Calculated properties

low-density amorphous InGaZnO4 (4.75 g/cm³), O atom (bonded to 2 Ga and 1 Zn; 3.56 Å from the defect) at interstitial H (charge -1; as a hydroxyl; nearest metals Ga at 2.4 Å, Zn at 2.7 Å, In at 2.7 Å, In at 2.9 Å and Ga at 2.9 Å)
functional: HSE06 on r²SCAN geometries
remark: such values missed their lab check; a learned potential made the glass; it may ionize in a larger cell; metals trap two of the electrons, and in HSE06 such forms are almost never as stable as charge +1
C_Q(¹⁷O): 6.00 MHz